First-principles data

Formula  Symmetry  System  Theory  Carbon–carbon bond distance (shortest in the defect centre) [angstrom]
C  Fd-3m, no. 227  sulfur–carbon defect pair (S_C–Cᵢ), C1-symmetric defect with net charge +2  RPBE at r2SCAN's lattice  1.308